DFT results

crystal, symmetry, functional, result
AtBr5Li6, C2/m, DFT (r2SCAN), electron effective mass mn* (density of states) 0.34 m_0; CB effective density of states at 300 K 5e+18 per cm³; energy separation to the next conduction band 0.61 eV; hole eff. mass 1.0 m_0; hole DOS mass mdh 1.6 m_0; Nv at 300 K 4.9e+19 per cm³
C12H10Li2O6, C2/c, r2SCAN+rVV10, nearest-neighbour H–O distance 0.97 Å; nearest-neighbour H–C distance 1.08 Å; nearest-neighbour C–O distance 1.26 Å; smallest carbon–carbon separation d_min 1.37 Å; nearest-neighbour Li–O distance 1.89 Å